Simulation summary

At the HSE06 level, a Si vacancy decorated with 2 H atoms near the interface of Si$_4$O$_5$N$_2$ on Si(001) (3.4 Å into the Si from interface 1) (remark: one site in one model; this method missed its lab check) shows an a$_{iso}$ (29Si, atom with the most spin, q = -1) of -445.9 MHz. According to HSE06, near-interface P_Si–H complex in SiO$_2$/Si(001) model 3 (0.3 Å into the Si from interface 1) (remark: one site in one model; this method missed its lab check) has an a$_{iso}$ (29Si, atom with the most spin, q = +1) of -187.1 MHz. At the HSE06 level, the O_C defect near the polar-face SiO$_2$/4H-SiC interface (6.2 Å into the 4H-SiC from interface 2, the C face, (000-1), of 4H-SiC against SiO2, at a site bonded to 4 Si) (remark: one site in one model; this method missed its lab check) shows an a$_{iso}$ (29Si, atom with the most spin, q = +1) of -326.4 MHz.